First-principles data

## O<sub>2</sub>ScTl (R-3m)
DFT (r2SCAN) results
calculated band gap: 1.09 eV

## Ti5Mo3 (Pmm2)
DFT (r2SCAN) results
bulk modulus: 150 GPa

## BaCaSe<sub>8</sub>Si<sub>4</sub>Sr<sub>8</sub> (Pmn2<sub>1</sub>)
DFT (r2SCAN) results
bulk modulus: 41 GPa

## Bi<sub>2</sub>N<sub>2</sub>Sc<sub>3</sub> (R-3m)
r2SCAN+D4 results
barrier to sliding: 1.12 meV/Å²
barrier to sliding, at the harder gap if there are two: 1.12 meV/Å²